Simulation summary

InGa2B2Sb5 in R3m | r2SCAN | average DOS within approximately ±0.2 eV of the Fermi level 0.071 states/eV per atom
CuPdZnGa in F-43m | PBEsol+SOC | average DOS within approximately ±0.2 eV of the Fermi level 0.282 states/eV per atom | mean Fermi velocity ⟨v_F⟩ 11.48 10⁵ m/s
Mg3Ir2Ag intermetallic in No. 123 | r2SCAN+rVV10 | average DOS within approximately ±0.2 eV of the Fermi level 0.291 states/eV per atom
La3YO (lanthanum yttrium oxide) in No. 221, at the lattice parameters of La3InO | HSE06 (remark: doubtful) | average DOS within approximately ±0.2 eV of the Fermi level 0.679 states/eV per atom